DFT results

| formula | space group | case | theory | remark | result |
|---|---|---|---|---|---|
| Sr10N4SeS3 | P1 | - | PBEsol | - | harmonic mean of the directional hole effective masses 1.916 m_e; G$_H$ 25.12 GPa; Hill-averaged Young's modulus 64.77 GPa; Hill-averaged Poisson ratio 0.289; longitudinal sound velocity v$_l$ (polycrystalline) 4.525 km/s |
| Cd$_5$S$_4$Se | R3m | ε$_{biax}$ = +1% in the (0001) plane, all other strains zero | r2SCAN | - | harmonic mean of the directional hole effective masses 0.396 m_e; strain energy E$_s$ 1.651 meV per atom; mean in-plane stress (negative in compression) 1.287 GPa |
| C$_6$H$_{18}$B$_3$Cl$_6$N$_3$Ge$_3$ | R3c | - | r2SCAN+D3(BJ) | doubtful | harmonic mean of the directional hole effective masses 6.037 m_e |
| Lu$_2$CN$_2$O$_2$ | P6$_3$/mmc | using the In$_2$CN$_2$O$_2$ cell parameters | PBEsol | - | harmonic mean of the directional hole effective masses 2.067 m_e; G$_H$ 25.59 GPa; Hill-averaged Young's modulus 72.95 GPa; stiffness matrix element C11 232.7 GPa; stiffness matrix element C12 128.9 GPa |